DFT results

DFT (r2SCAN) predicts that Ga<sub>6</sub>AlAsSb<sub>6</sub> [No. 44] has a conduction-band effective mass of 0.04 m₀.

GW (G0W0@r2SCAN) gives Sr<sub>2</sub>SiH<sub>8</sub> [No. 12] a calculated E<sub>gap</sub> of 4.85 eV.